Simulation summary

[r²SCAN + T-matrix] 4H-SiC, vanadium-on-silicon substitution, 4H polytype, quasi-cubic (k) Si site, charge -1, 2 unpaired electrons (remark: not checked against measurements; the defect's scattering is probably a little low; a charged defect's resonance can depend on the cell's size; leaves out scattering by the defect's spin or reorientation): lowest resonance frequency in phonon scattering from the phase shifts, including broad resonances = 5.2 THz
[HSE06 (partly with r²SCAN force constants) + T-matrix] corundum-type Ga2O3, arsenic-on-oxygen substitution, charge -1 (remark: not checked against measurements; the defect's scattering is probably a little low; a charged defect's resonance can depend on the cell's size): lowest resonance frequency in phonon scattering from the phase shifts, including broad resonances = 1.8 THz